Calculated properties

cubic SrLaAuGe (F-43m) / PBEsol / bulk elastic modulus: 59 GPa
tetragonal MgAg2Cu (I4/mmm) / HSE06 / electronic DOS in a window of about ±0.2 eV centered on the Fermi energy: 0.242 states/eV per atom / mean magnitude of the group velocity on the Fermi surface: 14.66 10⁵ m/s
hexagonal ScAg3Al2 (P63/mmc), Nb at the Sc position, 1 out of 6 / r²SCAN / electronic DOS in a window of about ±0.4 eV centered on the Fermi energy: 0.420 states/eV per atom
(11-20)-oriented rhombohedral PbSnSSe surface (R3m), 4.2 Å thick film / r²SCAN (remark: doubtful: the cells may differ in a second way, such as a distortion that only some of them made, so their differences needn't come from the stated change) / surface formation energy: 0.15 J/m2
tetragonal HfZr2CN2 (I4/mmm), P at the C position, 1 out of 5 / HSE06 / substitution energy: 1.54 eV
Mg2Cd2S3Te (R3m) / r²SCAN / E_f: -1.06 eV atom⁻¹
tetragonal Fe2PtNiN (P4/mmm), Cd at the Ni position, 1 out of 6 / r²SCAN / lattice constant a: 3.847 Å / c-axis length: 3.916 Å / avg. dopant–NN distance (2 neighbors): 2.253 Å / ΔV/V (per-atom volumes): 2.921 %
(11-20)-oriented rhombohedral BaZnAl2 surface (R-3m), 4.3 Å thick film / r2SCAN+D3(BJ)-ATM / surface formation energy: 0.78 J/m2
SrPdMnGe2 (I-4m2) / r2SCAN-L (remark: doubtful: it includes the strain energy of another functional's geometry) / E_f: -0.57 eV atom⁻¹
Ba2La4Sb3O2 (I4/mmm), neutral O interstitial, 33-atom cell / r²SCAN / electronic DOS in a window of about ±0.4 eV centered on the Fermi energy: 0.339 states/eV per atom
rhombohedral Ga5Al3N4P4 (R3m), As at the N position (site 2 of 4), 1 out of 12 / r²SCAN / lattice constant a: 3.549 Å / c-axis length: 69.90 Å / avg. dopant–NN distance (4 neighbors): 2.433 Å / ΔV/V (per-atom volumes): 2.871 %
tetragonal Ni2InBi3 (P42/mcm) / r²SCAN / electronic DOS in a window of about ±0.4 eV centered on the Fermi energy: 0.518 states/eV per atom